La₃Cu₄P₄O₂ (I4/mmm, No. 139), structure optimized with r2SCAN / r2SCAN + Boltzmann transport with a constant mean free path (remark: this method missed its lab check; may not be converged; so anisotropic that a polycrystal's value can lie far from the mean) / apparent Hall density at T = 295 K based on the magnitude of the average RH: 0.585 ×10²² cm⁻³ / Hall mobility at 295 K normalized to a 1 nm mean free path: 3.20 cm²/(V s)
cyclo[C(CCHO)CCHCHCH]* + O* → cyclo[C(CCO)CCHCHCH]* + OH* on Rh(211) / harmonic transition-state theory on r2SCAN+rVV10//rev-vdW-DF2 (remark: the same calculation in rev-vdW-DF2 missed its lab check on barriers; the slab's lower magnetic state isn't used) / log10 of the forward rate constant in s⁻¹ at 200 °C, per site at unit coverages: -0.5 / log10 of the forward rate constant in s⁻¹ at 300 °C, per site at unit coverages: 1.9 / log10 of the forward rate constant in s⁻¹ at 400 °C, per site at unit coverages: 3.6 / base-10 logarithm of the per-site reverse rate constant in s⁻¹ at 300 °C and unit coverages: -0.8
ZrCl₄ adsorbed on α-cristobalite SiO₂(101) with 4.9 × 10¹⁴ single silanols per cm², associative (non-dissociative) adsorption at 0.61 nm⁻² / RPA+rSE@PBEsol//r2SCAN+rVV10 (remark: not checked against measurements) / adsorption energy, negative when adsorption is favourable: -1.10 eV
MoSi₂ (I4/mmm, No. 139), Ta_Si center / r²SCAN (remark: not checked against measurements; may not be converged with the cell's size) / E_sol(Ta), μ_Ta = E_bulk(Ta), μ_Si = E_bulk(Si): 2.32 eV
diamond-cubic Ge, V_Ge-V_Ge associate, at the measured lattice, charge -2, spin 1, about C2h symmetry, nucleus: Ge with 4 Ge at 2.45 to 2.49 Å, 4.41 Å from the atom with the most spin, mean of 2 alike / HSE (remark: the ground state is unsure; probably depends on the cell's size) / spin-up minus spin-down electron count in the atom's Voronoi cell: 0.015 electrons / site-projected net spin of s character (PAW sphere): 0.003 electrons / Np↑ − Np↓ in the atom's PAW sphere: 0.003 electrons / d-orbital spin population in the atom's PAW sphere: 0.001 electrons
N + Pd system (two neutral atoms in free space), most stable electronic state found / scalar-relativistic r2SCAN / highest occupied molecular orbital energy at a separation of 1.6 Å: -5.62 eV
amorphous In-Ga oxide (In:Ga = 1:1), O atom (bonded to 2 In and 2 Ga; 3.72 Å from the defect) at interstitial H (charge +1; as a hydroxyl; nearest metals Ga at 2.4 Å, In at 2.6 Å, Ga at 2.9 Å, In at 3.0 Å and In at 3.2 Å) / r²SCAN (remark: not checked against measurements; a learned potential made the glass; without the cell's charged background, about 0.2 eV higher per unit of positive charge; with the core hole its sign may differ) / initial-state chemical shift of the O 1s binding energy from its mean in the defect-free film: 1.13 eV / O 1s binding energy shift in the initial-state approximation, relative to the same atom without the defect: 0.14 eV
gas-phase ion-pair formation e⁻ + SbCl2(NMe2) → SbCl2⁻ + NMe2⁺ + e⁻ / PBE0-D3(BJ)//ωB97X-D3(BJ) (remark: not checked against measurements; a ground state's spin is unsure; the ion is taken intact, though it has a lower isomer) / 0 K thermochemical limit for the reaction: 9.18 eV
amorphous Ta₂O₅ with 4.7 OH/nm², reaction SiMe2(NMe2)2 → SiMe2(NMe2)* + NMe2* (SiMe2(NMe2)2 = bis(dimethylamino)dimethylsilane), A = 1.27 nm² per cell / HSE06-D3(BJ)//r2SCAN+rVV10 (remark: not checked against measurements; one patch of a glass that a learned potential made; the slab has a lower form) / energy change of reaction from isolated reactants to adsorbed products: -1.62 eV
gas-phase reaction WF4 → WF3 + F / a collision-limit estimate on r2SCAN-D4//PBE0-D3(BJ) with Lindemann falloff (remark: not checked against measurements; the products need a change of spin) / log₁₀ kub (s⁻¹), upper bound at T = 300 °C and p(N₂) = 100 Pa: -30.8
interstitial H in amorphous In-Ga oxide (In:Ga = 1:5), charge -1, with H bonded to Ga at 1.61 Å, and 2.50 Å from the nearest O / r²SCAN (remark: a learned potential made the glass; this method's wavenumbers just missed their lab check) / highest harmonic vibrational frequency of H: 1736 1/cm / Bader net charge on hydrogen: -0.46 e
SiMe2(NMe2)2 adsorbed on Si0.5Ge0.5(100)-(2×1), with one Cl on each dimer atom, associative (non-dissociative) adsorption at 0.82 nm⁻² / rev-vdW-DF2//r2SCAN+rVV10 (remark: not checked against measurements; the gap nearly closes, so it's sensitive to the cell and method; one random arrangement of the alloy) / adsorption energy, negative when adsorption is favourable: -0.42 eV